First-principles data

formula & symmetry & case & theory & remark & result \\
\hline
H-covered GaN(0001) & - & reaction SiH2(g) + H* → SiH3* (insertion in a surface bond) at a surface Ga atom, H on three top atoms in four, 1.05 nm² cell & HSE06-D3(BJ)//r2SCAN+rVV10 & not checked against measurements; a structure isn't fully relaxed & pre-reaction adsorption energy, negative when bound -1.98 eV; energy of reaction, from isolated reactants to product -3.05 eV \\
4H-SiC & P6$_3$mc & Pt dopant on a Si site, on the hexagonal site of Si, net spin 2 μB at charge 0 and 3 μB at charge -1 & HSE & the spin is unsure; from an extrapolated curve; such barriers missed their lab check, and real ones can be far lower & classical barrier for hole capture at charge state -1 (configuration-coordinate diagram) 2.15 eV \\
diamond cubic Si & - & Co interstitial, in the lowest form on its migration path & HSE & a rival form or path lies close; the same calculation in r2SCAN missed its lab check & isotropic elastic dipole in charge state 0 (positive for lattice expansion) 0.2 eV \\
the transition state of the gas-phase oxidative addition Ir(MeCp) + CH3OH → IrH(CH3O)(MeCp) & - & singlet path & ωB97X-D3(BJ) & - & breaking O–H bond length 1.19 Å; Mayer bond order of the breaking O–H bond 0.48; interatomic distance R(Ir-O) of the incipient bond 2.06 Å; Mayer bond order between the bond-forming Ir and O atoms 0.46; interatomic distance R(Ir-H) of the incipient bond 1.74 Å; Mayer bond order between the bond-forming Ir and H atoms 0.53 \\
6.25 cat.% Sr-doped monoclinic (P21/c) HfO$_2$ with charge-compensating vacancies on 3.12% of the oxygen sites and the dopants filling consecutive cation planes perpendicular to the c axis of the polar phase & - & stress-free, Hf30Sr2O62 cell & r²SCAN & not checked against measurements & calculated band gap (counting any defect levels) 4.48 eV \\
initially bare monoclinic HfO2(-111), after replacing 5.3 O per nm² by S & - & 1.31 nm² cell & r2SCAN+rVV10 & - & Bader charge state (average net charge) of newly added S attached to 2 Hf -1.07 e; ⟨d(S–Hf)⟩ for added S bonded to 2 Hf 2.440 Å \\
clean (110) surface of tungsten & - & (diisopropylamino)silane adsorbed on a full inhibitor layer of (dimethylamino)trimethylsilane (bound by SiMe3(NMe2) → SiC5H14N* + ½ H2; 2.0 per nm²), 1.48 nm² cell & rev-vdW-DF2//r2SCAN+rVV10 & not checked against measurements; the inhibitors move aside, over an unknown barrier & adsorption energy for molecular (undissociated) adsorption, negative if favorable -0.93 eV \\
gas-phase reaction Co(guan)2 → Co(guan) + guan & - & guan: N,N'-diisopropyl-2-dimethylamidoguanidinato & a collision-limit estimate on r2SCAN-D4//PBE0-D3(BJ) & not checked against measurements; a ground state's spin is unsure & upper limit of log10 k∞ (k∞ in s⁻¹) at 200 °C -22.1; upper limit of log10 k∞ (k∞ in s⁻¹) at 300 °C -14.5; upper limit of log10 k∞ (k∞ in s⁻¹) at 400 °C -9.1 \\
reaction MoF* → Mo* + F* on Mo(110) precovered with 10.7 F per nm² & - & 1.12 nm² cell & optB88-vdW//rev-vdW-DF2 & this method puts whole depositions too far uphill; the layer rearranges into a higher form than its reference, and a lower one may exist; the layer has a lower arrangement that the search missed & ΔE$_{rxn}$ (species adsorbed separately) 0.13 eV \\
aqueous Si(OH)$_3$-OSiH$_3$ + HF + H$_3$O⁺ reaction (Si–O cleavage, SiO$_2$ cluster model) & - & 3 further explicit waters, etchant at 1 mol/L, its parts already together, associative path & ωB97M-V/SMD//B3LYP-D4 & this method missed its lab check & electronic energy of the post-reaction complex with respect to the separated reactants -58.7 kJ/mol \\
P-4m2 phase of Si$_3$Ge with aluminum substituted for 6.25% of its germanium atoms (7.5×10²⁰ dopants per cm³) & - & ordered alloy, periodic array of neutral dopants, at the undoped r2SCAN lattice, no spin-orbit coupling & r²SCAN & the same calculation in HSE06 missed its lab check & hole optical effective mass along c from the rigid bands of the pristine host at equal carrier density 0.343 m_e; hole optical effective mass perpendicular to c from the rigid bands of the pristine host at equal carrier density 0.344 m_e \\
O vacancy in the interfacial region of orthorhombic Hf$_{0.5}$Zr$_{0.5}$O$_2$(100) on amorphous SiO$_2$ & - & 5.0 Å into the amorphous SiO2 from interface 1, total charge 0, reaction: Si-Si + H2 → Si-H + H-Si & r²SCAN & one path at one site in one model; may include a change elsewhere in the stack; not checked against measurements & E$_{IS}$ − E(site⁰) − E(H$_2$, gas) -0.01 eV; E$_{TS}$ − E(site⁰) − E(H$_2$, gas) 1.98 eV; ΔE$_{FS}$ vs. neutral site + H$_2$(g) -0.86 eV \\
Cd(HO$_2$)(H$_2$O)$_5$+ + HO$_2$- = Cd(HO$_2$)$_2$(H$_2$O)$_4$ + H$_2$O (aqueous) & - & ligand, in any protonation state: peroxide & DLPNO-CCSD(T)/CBS//B3LYP-D4 plus ωB97M-V/SMD solvation with no outer waters & the same calculation in ωB97M-V/SMD missed its lab check; the method's mean absolute error on like measurements is 9.5 log units; a structure keeps a stray imaginary mode & base-10 logarithm of the binding constant K at 25 °C 7.5 \\
amorphous In-Ga-Zn oxide (In:Ga:Zn = 5:1:6) & - & O atom (bonded to 3 Zn; 3.59 Å from the defect) at interstitial H (charge -1; as H on metal; nearest metals Zn at 1.7 Å, Zn at 1.8 Å, Zn at 2.7 Å, Zn at 3.1 Å and Zn at 3.2 Å) & LAK on r2SCAN geometries & such values missed their lab check; a learned potential made the glass; usually not the lowest form at this charge & electric quadrupole coupling constant C_Q of the O-17 nucleus 4.04 MHz \\
the gas-phase dissociative electron attachment e⁻ + Rh(iPr-amd)(CO)2 → Rh(CO)2⁻ + iPr-amd & - & iPr-amd: N,N'-diisopropylacetamidinato & PBE0-D3(BJ)//ωB97X-D3(BJ) & not checked against measurements & minimum energy thermochemically required for the reaction at 0 K 1.88 eV \\
gaseous GaMe2(OH2) & - & name: aquadimethylgallium & ωB97M-V without VV10//ωB97X-D3(BJ) & - & magnitude of the dipole moment 2.89 D \\
Ta(NMe2)5 adsorbed on Ge(100)-(2×1), with one Cl on each dimer atom & - & coverage 0.78 per nm², intact & r2SCAN+rVV10 & the gap nearly closes, so it's sensitive to the cell and method & shortest nonbonded Ta···Cl distance between adsorbate Ta and surface Cl 3.98 Å; largest Ta-N bond length change upon adsorption 0.013 Å \\
O⁻ production by DEA to gas-phase IrOCl2 with IrCl2 as the neutral fragment & - & - & r2SCAN-D4//ωB97X-D3(BJ) & not checked against measurements & minimum energy thermochemically required for the reaction at 0 K 3.16 eV \\
step in which adsorbed AlH(CH3)2Cl and adsorbed RuCl3 react to give adsorbed Al(CH3)2Cl and adsorbed RuHCl3 on Al-terminated RuAl(100) & - & - & RPBE//rev-vdW-DF2 & a bond is so stretched that an adsorbate may be little more than its pieces; the barrier may be far too high, as the path may not begin at the reactant's lowest pose & E$_a$ relative to separately adsorbed reactants 1.05 eV \\
gas-phase reaction SbF$_2$Br⁻ → SbFBr + F⁻ & - & - & ωB97M-V//ωB97X-D3(BJ) & not checked against measurements & 0 K dissociation energy 2.95 eV \\
gaseous [(NbCl5)2]⁻ & - & doublet, anion of: niobium pentachloride dimer & ωB97X-D3(BJ) & - & r(Nb-Nb) 3.883 Å; shortest Nb–Cl interatomic distance 2.293 Å \\
non-crystalline In-Ga oxide of metal composition In:Ga = 1:1 & - & O atom (bonded to 2 In and 1 Ga; to 3 In and 1 Ga without the defect; 3.80 Å from the defect) at interstitial H (charge -1; as a hydroxyl; nearest metals Ga at 2.5 Å, Ga at 2.5 Å, Ga at 2.5 Å, In at 2.5 Å and Ga at 3.1 Å) & LAK on r2SCAN geometries & such values missed their lab check; a learned potential made the glass; metals trap two of the electrons, and in HSE06 such forms are almost never as stable as charge +1; includes a lasting rearrangement of the glass & electric quadrupole coupling constant C_Q of the O-17 nucleus 3.42 MHz \\
wurtzite Al0.83Sc0.17N with Lu on 2.08% of the cation sites & - & stress-free, one quasi-random Al39Sc8LuN48 cell, single domain & r²SCAN & not checked against measurements & elastic stiffness constant C$_{11}$ 343 GPa; elastic stiffness constant C$_{12}$ 141 GPa; elastic stiffness constant C$_{13}$ 123 GPa; elastic stiffness constant C$_{33}$ 281 GPa; elastic stiffness constant C$_{44}$ 106 GPa \\
Ru(PhEt) adsorbed on Ru(10-15) & - & PhEt: ethylbenzene & rev-vdW-DF2 & - & shortest Ru_ads–Ru_surf distance 2.49 Å; d$_{min}$(C–Ru), adsorbate C to surface Ru 2.16 Å; longest C-C bond length in the adsorbate 1.52 Å; length of the Ru–C bond in the adsorbed state 2.12 Å \\
W-site Ag in free-standing 2H-WS$_2$ single layer & - & - & HSE & such values missed their lab check & (0/+1) thermodynamic transition level above the valence band edge 0.46 eV; (0/+1) thermodynamic transition level below the conduction band edge 1.90 eV; (+1/0) charge transition level relative to the vacuum level -5.65 eV; (-1/0) thermodynamic transition level above the valence band edge 1.53 eV; (-1/0) thermodynamic transition level below the conduction band edge 0.83 eV; (0/-1) charge transition level relative to the vacuum level -4.59 eV \\
amorphous In-Ga-Zn oxide (In:Ga:Zn = 3:1:1) & - & O atom (bonded to 1 In and 2 Ga; 3.69 Å from the defect) at interstitial H (charge +1; as a hydroxyl; nearest metals Zn at 2.4 Å, In at 2.6 Å, Ga at 2.7 Å, In at 3.1 Å and In at 3.1 Å) & r²SCAN & not checked against measurements; a learned potential made the glass; without the cell's charged background, about 0.2 eV higher per unit of positive charge; with the core hole its sign may differ & O 1s binding energy shift in the initial-state approximation, relative to the O mean in the pristine film 0.06 eV; initial-state O 1s core-level binding energy shift relative to the same atom in the defect-free structure 0.29 eV \\
SrTiO$_3$/BaTiO$_3$ superlattice (perovskite structure, (001) orientation) & - & 3 and 1 cation planes in turn, stress-free & LDA & not checked against measurements & excess energy over a mechanical mixture of 0.75 perovskite SrTiO$_3$ and 0.25 perovskite BaTiO$_3$ 13.3 meV per formula unit \\
CoAl & Pm-3m & slip by [001] on (110), under 3% tensile strain along the plane's normal, counting the work against that constant stress & r²SCAN & - & slip vector magnitude 2.823 Å \\
substitutional In at a top-layer Si site of the Si-terminated NbSi$_2$(10-12) surface & - & - & rev-vdW-DF2 & - & In height above the topmost atoms of the clean surface 0.59 Å; In displacement from the ideal lattice site 0.61 Å; In–Si nearest-neighbour distance 2.89 Å; In–Nb nearest-neighbour distance 2.93 Å; net Bader charge of In 0.02 e; largest host-lattice atomic displacement u$_{max}$ 0.08 Å \\
MoSi$_2$ & I4/mmm & H interstitial & r²SCAN & - & point-defect relaxation volume from a 225-site supercell calculation 3.0 Å³; shortest defect–Si distance 1.80 Å; Bader charge on the H point-defect atom -0.62 e \\
TiC & Fm-3m & Ru on C's site, rich limits set by the pure elements or spontaneous vacancies, ignoring other compounds & r²SCAN & not checked against measurements & Ru impurity formation energy in the Ti-rich limit, referenced to bulk Ru 5.28 eV; Ru impurity formation energy in the C-rich limit, referenced to bulk Ru 6.08 eV \\
isolated neutral Sr–Au atom pair & - & lowest electronic state found, relative to the separate atoms & scalar-relativistic PBE0 & not checked against measurements & potential energy of interaction with the atoms 0.35 Å apart 10170.6 eV; potential energy of interaction with the atoms 0.4 Å apart 7010.8 eV; potential energy of interaction with the atoms 0.45 Å apart 4926.4 eV; potential energy of interaction with the atoms 0.5 Å apart 3496.4 eV; potential energy of interaction with the atoms 0.6 Å apart 1883.1 eV; potential energy of interaction with the atoms 0.7 Å apart 1096.8 eV \\